Computed values

PBEsol ΔSCF on r2SCAN geometries gives a Ti atom (bonded to 1 O at 1.80 Å and 5 N at 2.09 to 2.24 Å; bonded to the added O; in the electrode's outer plane) at interstitial O (1.8 Å into the amorphous HfO2 from the electrode's outer plane) in a stack of a-HfO2 between two TiN(001) contacts (5.2 extra O/nm²) (remark: atoms' shifts narrowly missed their lab check; one small model of the interface; the stack has a lower, rebuilt form; includes a wider rearrangement of the stack; atoms move off their sites) a Ti 2p core-level shift (CLS) referenced to the same atom in the defect-free cell of 0.00 eV, an initial-state component of the Ti 2p CLS vs. the same atom in the defect-free cell of -0.06 eV and a final-state contribution to the Ti 2p core-level shift relative to the same atom without the defect of 0.06 eV.
PBEsol ΔSCF on r2SCAN geometries gives a complex of a F-for-O substitution and a N-for-O substitution in anatase (TiO2) (charge 0, atom: Ti with 4 O at 1.82 to 2.09 Å, 1 N at 1.91 Å and 1 F at 2.08 Å, 1.9 Å from the defect) (remark: such values missed their lab check, which had only other elements) a Ti 2p BE shift vs. pristine crystal of -0.61 eV.